Formula	Symmetry	System	Functional	Result	measured
potassium lithium cobalt chloride (K2LiCoCl6)	C2/m, No. 12	-	HSE06	calculated direct band gap 3.55 eV	-
cadmium rhodium oxide (CdRh2O4)	Fd-3m, No. 227	-	HSE06	calculated direct band gap 2.75 eV	-
magnesium nickel oxide (Mg5Ni2O8)	Immm, No. 71	-	r2SCAN	calculated direct band gap 1.01 eV	-
Cs2CoO3	Cmcm	-	HSE06	calculated direct band gap 3.07 eV; calculated density 4.55 g/cm^3	-
Lu2OSe2	P21/c, No. 14	-	HSE06	calculated direct band gap 3.40 eV	-
rubidium cadmium arsenide (RbCdAs)	P63/mmc, No. 194	-	HSEsol	calculated direct band gap 0.42 eV; calculated density 4.82 g/cm^3; signed distance to the hull of all other phases (positive above) 31 meV/atom	-
S2O3Cl4	P1	no spin	r2SCAN+D4	calculated direct band gap 3.03 eV	-
gallium hafnium selenide (Ga2HfSe4)	P-3m1, No. 164	-	HSE06	calculated direct band gap 2.02 eV	-
Li2CuO2	Immm	-	HSE06	calculated direct band gap 3.96 eV; calculated density 3.74 g/cm^3	density = 3.68 g/cm³ (single crystal, X-ray diffraction)
half-Heusler TiCoAs	-	-	HSE06	calculated direct band gap 2.70 eV	-
Na4SiO4	P-43n, No. 218	-	HSE06	calculated direct band gap 5.46 eV; calculated density 2.79 g/cm^3; signed distance to the hull of all other phases (positive above) 38 meV/atom	Na4SiO4 (hexagonal): density = 2.5 g/cm³
SbAsF8	P21/m	-	HSE06	calculated direct band gap 5.65 eV	-
BaLaBiMnO6	P21, No. 4	-	r2SCAN+U	calculated direct band gap 1.42 eV	-
Cs4Sb2I3Cl9	Amm2	-	HSEsol	calculated direct band gap 0.98 eV; calculated band gap with SOC 0.70 eV; calculated density 3.82 g/cm^3; signed distance to the hull of all other phases (positive above) 32 meV/atom	-
TlCuS	Pnma	-	HSE06	calculated direct band gap 1.10 eV	-
lutetium aluminum oxide (LuAlO3)	I41/a, No. 88	-	HSE06	calculated direct band gap 6.47 eV; calculated density 7.37 g/cm^3; signed distance to the hull of all other phases (positive above) 21 meV/atom	LuAlO3 (Pnma): density = 8.4 g/cm³ (298 K, Ce-activated)